First-principles data

| Compound | Symmetry | System | Method | Calculated band gap [eV] |
|---|---|---|---|---|
| Sb3AlN3P | P3m1 | lattice parameters set to In3AlN3P values | GGA-PBEsol | 0.00 |